Calculated properties

Calculations on IrAl3 (P63/mmc) (-3% biaxial strain in the (0001) plane) with SevenNet-l3i5 (machine-learned potential) yield an E<sub>strain</sub> of 29.15 meV per atom and a mean in-plane stress σ<sub>∥</sub> (positive = tensile) of -10.29 GPa.
Calculations on rock-salt BaTe (uniaxial strain ε = +1.5% along [001]) with DFT (r2SCAN) yield an E<sub>strain</sub> of 1.829 meV per atom and an axial stress under uniaxial loading (tensile positive) of 0.972 GPa.